r2SCAN meta-GGA run on L10 NiCu finished: 300 K lattice-scattering resistivity in the basal plane = 3.847 μΩ-cm, e-ph resistivity at 300 K (I ∥ c) = 4.115 μΩ-cm, electron-phonon coupling strength λ = 0.136, electronic mean free path ℓ at 300 K = 19.66 nm